According to LDA, Ag3TeSe2SF [Cm, no. 8] (remark: doubtful: it includes the strain energy of another functional's geometry) has an energy of mixing from Ag3TeS3F and Ag3TeSe3F in the R3m structure of -1.706 meV/atom.
According to SCAN, Ag3TeSeS2F [Cm] (remark: doubtful: it includes the strain energy of another functional's geometry) has an energy of mixing from Ag3TeS3F and Ag3TeSe3F in the R3m structure of -5.542 meV/atom.